We ran DFT (PBEsol) on SrGa2O4 (C2) (on the lattice of SrAl2O4) and found that its lowest zone-center optical phonon frequency (negative if imaginary) is 73.50 1/cm, its mean clamped-ion dielectric constant is 3.499 and its direction-averaged n(0) is 1.870.
When Zr2VRh (P4/mmm) (on the lattice of Ta2VRh) is calculated with HSE06 hybrid DFT, the lowest zone-center optical phonon frequency (negative if imaginary) is 138.1 1/cm.
When MgPbSn2Te4 (P2/m) is calculated with DFT (PBEsol), the lowest zone-center optical phonon frequency (negative if imaginary) is 32.76 1/cm.
We ran HSE06 hybrid DFT on AsCdLuS (R3m) (using the CdInAsS cell parameters) and found that its lowest zone-center optical phonon frequency (negative if imaginary) is 23.23 1/cm.
When the calcium magnesium selenide CaMg3Se4 (Cm) (-3.6% strain along the [010] axis, no transverse cell relaxation) is calculated with r2SCAN meta-GGA, the lowest zone-center optical phonon frequency (negative if imaginary) is 29.38 1/cm, the mean clamped-ion dielectric constant is 4.168 and the direction-averaged n(0) is 2.042.
When delafossite AgInO2 ([11-20] axis strained uniaxially by -2%) is calculated with HSE06 hybrid DFT, the lowest zone-center optical phonon frequency (negative if imaginary) is 80.62 1/cm.
When Mg2AsPS6 (R3) is calculated with r2SCAN+D3(BJ), the lowest zone-center optical phonon frequency (negative if imaginary) is 96.87 1/cm.
We ran DFT (PBEsol) on wurtzite ZnS (P63mc) and found that its lowest zone-center optical phonon frequency (negative if imaginary) is 69.07 1/cm, its mean κ_lat (T = 300 K) is 41.76 W/m-K, its phonon thermal conductivity κph in the plane normal to c at 300 K is 41.34 W/m-K, its lattice thermal conductivity κL along c at 300 K is 42.62 W/m-K and its direction-averaged lattice contribution to the thermal conductivity at 300 K with every element isotopically pure is 47.27 W/m-K. As measured, ZnS (cubic, F-43m) has a thermal conductivity of 27 W/(m K) (single crystal, undoped). As measured, ZnS (wurtzite, P63mc) has a thermal conductivity of 27 W/(m K) (in the basal plane).
When Al4P2AsSb (Amm2) is calculated with PET-OMat-S+D3(BJ) (machine-learned potential), the lowest zone-center optical phonon frequency (negative if imaginary) is 46.05 1/cm, the mean κ_lat (T = 300 K) is 28.04 W/m-K and the direction-averaged lattice contribution to the thermal conductivity at 300 K with every element isotopically pure is 28.42 W/m-K.
When TiCu3Zn4 (P4/mmm) is calculated with HSE06 hybrid DFT, the lowest zone-center optical phonon frequency (negative if imaginary) is 99.18 1/cm.
When Cu2In2Pt2TiZr (P-4m2) is calculated with MACE-MPA-0 (machine-learned potential), the lowest zone-center optical phonon frequency (negative if imaginary) is -38.73 1/cm.
When Cu2MgSeSiTe3 (Cm) is calculated with DFT (PBEsol), the lowest zone-center optical phonon frequency (negative if imaginary) is 44.65 1/cm.